First-principles data

transition-state theory on r²SCAN+rVV10 (no better than guessing on published processes) run on bare cubic TaN(100), distorted versus amorphous Si3N4 with 4.3 NH2 and 4.3 NH per nm², initial uptake of MoF6 with no inhibitor, precursor at 10 Pa (remark: this method missed its lab check on sticking probabilities; first steps on ideal surfaces, not a film's selectivity; one patch of a glass that a learned potential made; the slab has a lower form; this approach missed its lab check on selectivity; uptake on TaN(100) may be too high) finished: log10 of the uptake rate on TaN(100) over that on Si3N4 (250 °C) = 0.2, log10 of the uptake rate on TaN(100) over that on Si3N4 (400 °C) = 1.0, log10 of the uptake rate on TaN(100) over that on Si3N4 (550 °C) = 1.7